DFT results

HfS2O6 (P-3m1) was studied in r²SCAN+D3(BJ) (remark: doubtful: two programs disagree under rev-vdW-DF2), where its volume equals 14.3 Å3/atom.

tetragonal SrAgAl$_{3}$Ga$_{3}$ (P4mm) (-1% (100) biaxial strain) was studied in PET-OMAD-S (machine-learned potential), where its volume equals 19.8 Å3/atom.

orthorhombic Fe$_{3}$Co$_{3}$Pt$_{2}$ (Fmmm) (-0.75% (010) biaxial strain) was studied in EAM (force field), where its volume equals 11.8 Å3/atom.

hexagonal Co$_{2}$Au$_{2}$InSb (P-6m2) was studied in PBEsol, where its volume equals 15.9 Å3/atom.

tetragonal Li$_{2}$MgGeTe$_{4}$ (I-4) was studied in WC, where its volume equals 31.4 Å3/atom.

tetragonal K$_{3}$Mg$_{2}$F$_{7}$ (I4/mmm) (-3% (001) biaxial strain) was studied in PET-OMAD-S (machine-learned potential), where its volume equals 13.3 Å3/atom.

Within rVV10, orthorhombic NbW$_{3}$S$_{4}$Se$_{4}$ (Imm2) (+1% uniaxial strain parallel to [001]) is found to have a volume of 20.5 Å3/atom.

tetragonal Ti$_{4}$NbN$_{5}$ (I4/mmm) was studied in r2SCAN, where its volume equals 9.8 Å3/atom.